At the r²SCAN+U and HSE06 level, InMoO₄ (P2₁/c) shows a ν of the strongest IR band of 464 cm⁻¹, an IR intensity of the most intense mode of 1104 km/mol, a total integrated IR intensity of 7857 km/mol and a wavenumber of the highest-lying longitudinal polar phonon of 815 cm⁻¹.
At the r²SCAN+U and HSE06 level, tetragonal bismuth cobaltite shows a ν of the strongest IR band of 405 cm⁻¹, an IR intensity of the most intense mode of 1705 km/mol, a total integrated IR intensity of 4142 km/mol and a wavenumber of the highest-lying longitudinal polar phonon of 772 cm⁻¹.
According to r2SCAN meta-GGA, xenotime yttrium phosphate (I4₁/amd) has a ν of the strongest IR band of 988 cm⁻¹, an IR intensity of the most intense mode of 2142 km/mol, a total integrated IR intensity of 4933 km/mol and a wavenumber of the highest-lying longitudinal polar phonon of 1184 cm⁻¹.
According to r2SCAN meta-GGA, SrGeO₃ (strontium germanate) (Pm-3m) has a ν of the strongest IR band of 272 cm⁻¹, an IR intensity of the most intense mode of 2898 km/mol, a total integrated IR intensity of 4529 km/mol and a wavenumber of the highest-lying longitudinal polar phonon of 745 cm⁻¹.
According to r²SCAN and HSE06, Gd₂Zr₂O₇ (gadolinium zirconate) (C2/m) has a ν of the strongest IR band of 502 cm⁻¹, an IR intensity of the most intense mode of 2478 km/mol, a total integrated IR intensity of 11582 km/mol and a wavenumber of the highest-lying longitudinal polar phonon of 893 cm⁻¹.
According to r2SCAN meta-GGA, YAsP₄ (P2₁/m) has a ν of the strongest IR band of 223 cm⁻¹, an IR intensity of the most intense mode of 180 km/mol, a total integrated IR intensity of 652 km/mol and a wavenumber of the highest-lying longitudinal polar phonon of 472 cm⁻¹.
According to r²SCAN+U and HSE06, Y₃CrO₆ (R-3) has a ν of the strongest IR band of 447 cm⁻¹, an IR intensity of the most intense mode of 1617 km/mol, a total integrated IR intensity of 8364 km/mol and a wavenumber of the highest-lying longitudinal polar phonon of 667 cm⁻¹.
According to r²SCAN+rVV10 and r²SCAN, Tl2O (R-3m) has a ν of the strongest IR band of 151 cm⁻¹, an IR intensity of the most intense mode of 1179 km/mol, a total integrated IR intensity of 2015 km/mol and a wavenumber of the highest-lying longitudinal polar phonon of 389 cm⁻¹.